DFT results

## Rb2SmAcSe4 [#10]
HSE06 hybrid DFT results
remark: 4f levels left out
theoretical band gap: 2.92 eV

## C14H12Br2O6Zn [#15]
HSE06 hybrid DFT results
theoretical band gap: 4.42 eV